{"compound": "Al4 Mo1 Nb3", "space_group": "Fmm2", "method": "r²SCAN", "D(E) averaged from about 0.4 eV below to about 0.4 eV above EF [states/eV per atom]": 0.648}
{"compound": "Al2 Cd1 O4", "space_group": "Imma", "method": "HSE", "volume [Å3/atom]": 10.5}
{"compound": "Ir3 Zn4", "space_group": "R-3m", "method": "SevenNet-l3i5 (machine-learned potential)", "bulk modulus [GPa]": 181}
{"compound": "Mn2 Mo1 Ni1 O6", "space_group": "R3", "system": "at 4 GPa", "method": "GGA-PBEsol", "remark": "doubtful", "D(E) averaged from about 0.2 eV below to about 0.2 eV above EF [states/eV per atom]": 0.545, "spin polarization near EF [%]": 36.27, "maximum spin magnetic moment on a single atom [Bohr magnetons]": 3.081}
{"compound": "C8H6Se2", "space_group": "P21/c", "system": "at 2 GPa", "method": "GLLB-SC", "theoretical electronic band gap [eV]": 3.39}
{"compound": "Pt8 Sn1", "space_group": "I4/mmm", "system": "-1.6% biaxial strain in the (110) plane", "method": "r²SCAN", "unit cell dimension a [Å]": 8.453, "c lattice constant [Å]": 3.931, "calculated density [g/cm3]": 19.87, "mean nearest-neighbor separation [Å]": 2.767, "minimum first-shell coordination distance d_min of Sn [Å]": 2.762, "d_max from Sn to its first coordination shell [Å]": 2.829}
{"compound": "C6 F1 I2 N3 O6", "space_group": "C2", "system": "-1% uniaxial strain along [001]", "method": "rVV10", "theoretical direct band gap [eV]": 1.767}
{"compound": "Cd1 Se3 Sn1 Zn1", "space_group": "Imm2", "method": "GGA-PBEsol", "theoretical electronic band gap [eV]": 0.60}